With r²SCAN with HSE06 band edges, we obtain for La incorporated on the Sr sublattice in SrTiO3 in Imma, #74 (at the allowed chemical potentials that minimize its formation energy) (remark: By its imaginary polar vibration the perfect crystal would distort at 0 K, and these numbers are for the undistorted form) a defect formation energy at mid-gap of -1.56 eV.